DFT results

crystal & symmetry & functional & result \\
\hline
Li$_{2}$Sr$_{8}$B$_{20}$O$_{36}$(B$_{2}$O$_{5}$)(OH)$_{2}$ & P$\bar{1}$ & r2SCAN & principal EFG component V$_{zz}$ at the Li site 0.193 ×10²¹ V/m²; EFG asymmetry parameter η at the Li site 0.43; Li quadrupolar coupling constant C$_{Q}$ (absolute value) 0.187 MHz; position of the highest-frequency peak in the lithium NQR spectrum 0.096 MHz; principal EFG component V$_{zz}$ at the H site 4.45 ×10²¹ V/m²; EFG asymmetry parameter η at the H site 0.04 \\
Li$_{3}$MgNi$_{3}$O$_{8}$ & P1 & r²SCAN+U & principal EFG component V$_{zz}$ at the Mg site -1.21 ×10²¹ V/m²; EFG asymmetry parameter η at the Mg site 0.88; Mg quadrupolar coupling constant C$_{Q}$ (absolute value) 5.82 MHz; position of the highest-frequency peak in the magnesium NQR spectrum 1.57 MHz \\
YNiGe$_{2}$ & Immm & r2SCAN & principal EFG component V$_{zz}$ at the Ni site 2.36 ×10²¹ V/m²; EFG asymmetry parameter η at the Ni site 1; Ni quadrupolar coupling constant C$_{Q}$ (absolute value) 9.25 MHz; position of the highest-frequency peak in the nickel NQR spectrum 5.33 MHz \\
CaRh$_{2}$Al$_{2}$ & P4/mbm & r2SCAN & principal EFG component V$_{zz}$ at the Ca site 8.40 ×10²¹ V/m²; EFG asymmetry parameter η at the Ca site 0.00; Ca quadrupolar coupling constant C$_{Q}$ (absolute value) 8.29 MHz; position of the highest-frequency peak in the calcium NQR spectrum 1.78 MHz; principal EFG component V$_{zz}$ at the Rh site -9.95 ×10²¹ V/m²; EFG asymmetry parameter η at the Rh site 0.80 \\
CaSc2AlO & P4/mmm & r2SCAN & principal EFG component V$_{zz}$ at the Ca site -1.25 ×10²¹ V/m²; EFG asymmetry parameter η at the Ca site 0.00; Ca quadrupolar coupling constant C$_{Q}$ (absolute value) 1.23 MHz; position of the highest-frequency peak in the calcium NQR spectrum 0.264 MHz; principal EFG component V$_{zz}$ at the Sc site 2.70 ×10²¹ V/m²; EFG asymmetry parameter η at the Sc site 0.97 \\
Y2ScRhGa3Ge2 & Amm2 & r2SCAN & principal EFG component V$_{zz}$ at the Y site 2.43 ×10²¹ V/m²; EFG asymmetry parameter η at the Y site 0.34; principal EFG component V$_{zz}$ at the Sc site 1.10 ×10²¹ V/m²; EFG asymmetry parameter η at the Sc site 0.09; Sc quadrupolar coupling constant C$_{Q}$ (absolute value) 5.84 MHz; position of the highest-frequency peak in the scandium NQR spectrum 1.25 MHz \\
Cu2MnGaTe4 & I-42m, tetragonal & r²SCAN+rVV10 & principal EFG component V$_{zz}$ at the Cu site -0.20 ×10²¹ V/m²; EFG asymmetry parameter η at the Cu site 0.00; Cu quadrupolar coupling constant C$_{Q}$ (absolute value) 1.05 MHz; position of the highest-frequency peak in the copper NQR spectrum 0.523 MHz; principal EFG component V$_{zz}$ at the Mn site 0.72 ×10²¹ V/m²; EFG asymmetry parameter η at the Mn site 0.00 \\
RbNa$_{2}$B$_{6}$O$_{10}$Cl & P2$_{1}$2$_{1}$2$_{1}$ & r2SCAN & principal EFG component V$_{zz}$ at the Rb site -4.29 ×10²¹ V/m²; EFG asymmetry parameter η at the Rb site 0.68; Rb quadrupolar coupling constant C$_{Q}$ (absolute value) 13.9 MHz; position of the highest-frequency peak in the rubidium NQR spectrum 7.45 MHz; principal EFG component V$_{zz}$ at the Cl site -1.16 ×10²¹ V/m²; EFG asymmetry parameter η at the Cl site 0.71 \\
Ba$_{2}$MgAg & Cmcm & r2SCAN & principal EFG component V$_{zz}$ at the Ba site 4.04 ×10²¹ V/m²; EFG asymmetry parameter η at the Ba site 0.96; Ba quadrupolar coupling constant C$_{Q}$ (absolute value) 23.0 MHz; position of the highest-frequency peak in the barium NQR spectrum 13.2 MHz; principal EFG component V$_{zz}$ at the Mg site 0.54 ×10²¹ V/m²; EFG asymmetry parameter η at the Mg site 0.59 \\
Sm$_{2}$CoMnO$_{6}$ & P2$_{1}$/c & r²SCAN+U & principal EFG component V$_{zz}$ at the Co site 10.7 ×10²¹ V/m²; EFG asymmetry parameter η at the Co site 0.24; Co quadrupolar coupling constant C$_{Q}$ (absolute value) 108 MHz; position of the highest-frequency peak in the cobalt NQR spectrum 23.1 MHz; principal EFG component V$_{zz}$ at the Mn site 0.96 ×10²¹ V/m²; EFG asymmetry parameter η at the Mn site 0.52 \\
Cs$_{2}$Tl$_{3}$OsO$_{6}$ & C2/m & r2SCAN & principal EFG component V$_{zz}$ at the Cs site 10.9 ×10²¹ V/m²; EFG asymmetry parameter η at the Cs site 0.07; Cs quadrupolar coupling constant C$_{Q}$ (absolute value) 0.903 MHz; position of the highest-frequency peak in the cesium NQR spectrum 0.193 MHz \\
IrGaB & Cmcm & r2SCAN & principal EFG component V$_{zz}$ at the Ga site -6.16 ×10²¹ V/m²; EFG asymmetry parameter η at the Ga site 0.16; Ga quadrupolar coupling constant C$_{Q}$ (absolute value) 25.5 MHz; position of the highest-frequency peak in the gallium NQR spectrum 12.8 MHz; principal EFG component V$_{zz}$ at the B site -1.11 ×10²¹ V/m²; EFG asymmetry parameter η at the B site 0.27 \\
Cs$_{3}$HSe$_{2}$O$_{8}$ phase III & - & r2SCAN & principal EFG component V$_{zz}$ at the H site -0.34 ×10²¹ V/m²; EFG asymmetry parameter η at the H site 0.58; H quadrupolar coupling constant C$_{Q}$ (absolute value) 0.023 MHz; position of the highest-frequency peak in the hydrogen NQR spectrum 0.021 MHz; principal EFG component V$_{zz}$ at the Se site 6.86 ×10²¹ V/m²; EFG asymmetry parameter η at the Se site 0.11 \\
Fe$_{2}$I$_{5}$Br & P1 & r²SCAN+U+rVV10 & principal EFG component V$_{zz}$ at the Br site 20.0 ×10²¹ V/m²; EFG asymmetry parameter η at the Br site 0.05; Br quadrupolar coupling constant C$_{Q}$ (absolute value) 149 MHz; position of the highest-frequency peak in the bromine NQR spectrum 74.6 MHz \\
Ag6ZnF8 & R-3 & r2SCAN & principal EFG component V$_{zz}$ at the Ag site -5.77 ×10²¹ V/m²; EFG asymmetry parameter η at the Ag site 0.96; principal EFG component V$_{zz}$ at the Zn site -0.22 ×10²¹ V/m²; EFG asymmetry parameter η at the Zn site 0.00; Zn quadrupolar coupling constant C$_{Q}$ (absolute value) 0.663 MHz; position of the highest-frequency peak in the zinc NQR spectrum 0.199 MHz \\
Lu$_{5}$GaS$_{9}$ & P$\bar{1}$ & r2SCAN & principal EFG component V$_{zz}$ at the Ga site -3.07 ×10²¹ V/m²; EFG asymmetry parameter η at the Ga site 0.25; Ga quadrupolar coupling constant C$_{Q}$ (absolute value) 12.7 MHz; position of the highest-frequency peak in the gallium NQR spectrum 6.41 MHz \\